Q: What does HSE06 give for the Mg_Hf-C_O associate in monoclinic hafnium dioxide in P21/c (charge -1, spin 1/2, on the O site with 3 Hf at a mean 2.08 Å, about C1 symmetry, nucleus: Hf with 6 O at 1.98 to 2.32 Å and 1 C at 2.47 Å, 2.47 Å from the atom with the most spin) (remark: this charge is never the stable one; the isotropic part lacks core polarization)?
A: The isotropic hyperfine coupling constant of ¹⁷⁷Hf is 56.3 MHz and the axial part (A∥ − A_iso)/2 of the ¹⁷⁷Hf hyperfine tensor is 4.62 MHz.